Calculated properties

formula & symmetry & case & theory & remark & result \\
\hline
CaIrO3 & Cmcm & - & DFT (r2SCAN) & - & ΔE_f -1.91 eV per atom \\
Bi₃ScO₆ & #148 & - & DFT (r2SCAN) & - & theoretical band gap E_g 2.74 eV \\
Sc₈BiSb₃S₄ & #42 & - & vdW-DF3-opt2 & - & theoretical band gap E_g 0.00 eV \\
MgAgF4 & P21/c & (001) surface, 8.1 Å film & DFT (PBEsol) & - & E_surf 0.49 J/m² \\
MgLa₂Y & #99 & Ta_Y center, 1/8 substitution & DFT-LDA & doubtful: the cells may differ in a second way, such as a distortion that only some of them made, so their differences needn't come from the stated change & DOS near E_F (about ±0.4 eV) 1.274 states/eV per atom \\
LaCuIn₂ & #63 & - & PET-OMat-S (machine-learned potential) & - & lowest ω_opt(Γ) (< 0 if imaginary) 57.11 1/cm \\
CdZn₄Se₄Te & #8 & neutral Liᵢ center, 30-atom supercell, referenced to the pure elements & r2SCAN+D3(BJ) & - & defect formation energy 0.18 eV \\
InGaAsSb & #156 & Ti_Ga center, 1/9 substitution & DFT (PBEsol) & doubtful: the moment doesn't fit the electron count, so bands are partly filled on this k-mesh & net magnetic moment of the simulation cell (spin only) 0.750 Bohr magnetons; largest on-site spin moment 0.589 Bohr magnetons \\